[r2SCAN] LaAuAl5Ga (P4mm): formation energy = -0.5 eV per atom
[LAK] Au2SeSO8 (P-4) (remark: doubtful: it includes the strain energy of another functional's geometry): mixing enthalpy with respect to I-4 AuSO4 and I-4 AuSeO4 = 2.810 meV per atom
[DSH] BeCd4S5 (No. 82), tellurium at the sulfur position (next to 4 Cd), 1 out of 15: theoretical largest energy gap near the Fermi level = 2.775 eV, theoretical E_gap (HOMO-LUMO) = 2.775 eV
[HSE06] ScAgTe2O8 (No. 65) (remark: doubtful: it includes the strain energy of another functional's geometry): formation energy = -1.3 eV per atom
[r2SCAN] HfTaVC2 (R3m), neutral Ta-on-Hf antisite, 35-atom cell, from the pure elements: formation energy E_f = -0.1 eV
[PBEsol] SrWO3 (Imma): average volume per atom = 13 Å³/atom
[HISS] Cs2CuAuBr6 (No. 139), rubidium at the cesium position, 1 out of 8: theoretical largest energy gap near the Fermi level = 2.247 eV, theoretical E_gap (HOMO-LUMO) = 1.955 eV
[PET-OMat-S (machine-learned potential)] Pd2AuBi(110) (No. 225), 9.3 Å thick: surface energy γ = 0.7 J m-2
[PBEsol] Co2NiAl(100) (No. 119), 9.1 Å thick: electron work function = 4.8 eV
[HSE06] Ni3Sb(111) (No. 221), 4.2 Å thick (remark: doubtful: the average over energy may be far from the value at the Fermi level itself, and can even change the other way): density of electronic states g(E) within roughly 0.2 eV on either side of the Fermi level = 0.226 states/eV per atom
[LDA] WTi3O8 (No. 71), neutral missing oxygen atom (site 1 of 3), 36-atom host supercell, chemical potentials taken from the elemental phases (remark: doubtful: it includes the strain energy of another functional's geometry): formation energy E_f = 5.9 eV
[r2SCAN] TaCr2 (Fd-3m), Au substituting for Ta, 1 in 8: lattice constant a = 6.879 Å, avg. dopant–NN distance (16 neighbors) = 2.873 Å, atomic volume change ΔΩ/Ω_0 = -0.632 %
[r2SCAN] Ba5Ca(101) (No. 123), 13.7 Å thick: electron work function = 2.3 eV
[r2SCAN+D3(BJ)-ATM] LuCuO2 (No. 194), neutral copper-on-lutetium antisite, 32-atom host supercell, chemical potentials taken from the elemental phases: formation energy E_f = 8.8 eV
[LDA] MgLaNi2Si2 (No. 12), iron at the nickel position, 1 out of 8: density of electronic states g(E) within roughly 0.4 eV on either side of the Fermi level = 0.601 states/eV per atom, spin polarisation of the electronic states near the Fermi level = -0.46 %, cell spin magnetic moment = 1.646 Bohr magnetons, maximum atom-resolved spin moment = 1.644 Bohr magnetons
[LDA] HfTa4Nb2C7 (C2/m), neutral N interstitial, 28-atom cell, from the pure elements (remark: doubtful: it includes the strain energy of another functional's geometry): formation energy E_f = 2.2 eV
[HSE06] Fe3Co2Ni3(110) (No. 99), 6.9 Å thick: theoretical E_g = 0.0 eV
[r2SCAN+rVV10] NbV3O10 (No. 6) (remark: doubtful: the cell and its end members may not have kept one structure): mixing enthalpy with respect to Pmmn V2O5 and Pmmn Nb2O5 = 15.58 meV per atom
[PBEsol] antifluorite lithium sulfide(110) (No. 225), 16.0 Å thick: conduction band minimum below the vacuum level = 2.0 eV
[r2SCAN+rVV10] MgYNi2Si2(10-10) (No. 164), 7.0 Å thick (remark: doubtful: it includes the strain energy of another functional's geometry): surface energy γ = 2.2 J m-2
[r2SCAN] Cs2CaCdI6 (No. 164): formation energy = -1.7 eV per atom
[PBEsol] GeSi12C3 (No. 1), neutral missing silicon atom (site 9 of 12), 32-atom host supercell, chemical potentials taken from the elemental phases (remark: doubtful: it relaxed to a cell whose proportions differ from the given one's by over 8%): formation energy E_f = 0.4 eV
[TASK] Al5N2AsSb2 (No. 44): theoretical E_g = 0.0 eV
[HISS] Fr2TaOCl5(100) (No. 107), 10.6 Å thick (remark: doubtful: it includes the strain energy of another functional's geometry): surface energy γ = 0.1 J m-2